DFT results

[r2SCAN] Zr-Os-Ir-Al compound ZrOsIrAl (F-43m), (1 1 0) surface: workfunction = 4.38 eV
[PBEsol] Ti7Ni3Pt6N3 (Pm-3m), (110) surface, no spin: workfunction = 4.31 eV
[r2SCAN] Nb-W-Mo compound NbW3Mo2 (Imma), (1 3 2) surface: workfunction = 4.64 eV
[PBEsol] scandium hafnium tantalum silicide (Sc2Hf2TaSi3) (Cmcm), (3 1 2) surface: workfunction = 3.70 eV
[r2SCAN] Li-Pt-Al compound Li2PtAl2 (R-3m), (0001) surface: workfunction = 2.62 eV
[r2SCAN] anti-CdI2-type tantalum hemicarbide(01-12) surface: workfunction = 3.71 eV
[r2SCAN+rVV10] Pd-Pt-In-Al compound Pd4PtIn2Al (Pbam), (2 0 1) surface: workfunction = 4.77 eV
[r2SCAN] titanium vanadium aluminum carbide (Ti2V2AlC3) (P6_3/mmc), (10-12) surface: workfunction = 3.77 eV
[r2SCAN] manganese boride (Mn3B) (P4_2/n), (1 0 1) surface: workfunction = 4.20 eV
[r2SCAN+rVV10] Ni3B (Pnma), (121) surface, no spin: workfunction = 5.14 eV
[r2SCAN] lanthanum copper telluride (La4Cu2Te3) (C2/m), (1 0 -3) surface: workfunction = 2.76 eV
[r2SCAN] D019 Zr3Al(30-31) surface: workfunction = 3.64 eV
[r2SCAN] LiPt5Cu3 (Pmmm), (301) surface: workfunction = 5.04 eV
[r2SCAN] Ba-Pd-Sn compound BaPd2Sn (Pnma), (0 1 0) surface: workfunction = 3.33 eV
[r2SCAN+rVV10] HoErFeB6 (Pbam), (041) surface, no spin: workfunction = 3.87 eV
[r2SCAN+rVV10] Mg-Co-Ga compound MgCoGa4 (Pmma), (0 1 2) surface, no spin: workfunction = 4.36 eV
[r2SCAN] zirconium niobium gallium germanide (ZrNbGaGe3) (C2), (1 0 -1) surface: workfunction = 4.11 eV
[r2SCAN] zirconium ruthenium oxide (Zr6RuO) (P-1), (2 1 3) surface: workfunction = 3.42 eV
[r2SCAN] Sc2ZrGe3 (Cmcm), (301) surface: workfunction = 4.11 eV
[r2SCAN] calcium platinum silicide (Ca2PtSi3) (P6/mmm), (20-21) surface: workfunction = 3.81 eV
[r2SCAN] barium iridium arsenide (BaIrAs2) (Cmcm), (1 1 1) surface: workfunction = 3.70 eV
[r2SCAN] tantalum gallium germanide (Ta3GaGe5) (C2), (2 0 -1) surface: workfunction = 4.36 eV
[r2SCAN] Li-Sc-Rh-Ga compound LiScRh4Ga2 (R-3m), (10-17) surface: workfunction = 3.62 eV
[r2SCAN] zirconium cobalt silicide (ZrCoSi) (Pnma), (2 0 1) surface: workfunction = 3.89 eV
[r2SCAN+rVV10] Pt2Cu (C2/m), (100) surface: workfunction = 5.49 eV
[r2SCAN] W-Ni-Ru compound W2NiRu (Pmmn), (0 0 1) surface, no spin: workfunction = 4.92 eV
[r2SCAN] LiCu2Se2 (P-421m), (101) surface: workfunction = 5.05 eV
[r2SCAN+rVV10] CsHf16Si16Sb8Te8(0 0 1) surface (C2/m): workfunction = 2.59 eV
[r2SCAN] CuSbTe (Pnma), (201) surface: workfunction = 4.52 eV
[r2SCAN] Tc-Co compound Tc3Co (P6_3/mmc), (10-10) surface, no spin: workfunction = 4.67 eV
[r2SCAN] lanthanum ruthenium silicide (LaRu2Si2) (I4/mmm), (0 0 1) surface: workfunction = 2.00 eV
[r2SCAN] NiZnP (P4/nmm), (101) surface, no spin: workfunction = 4.00 eV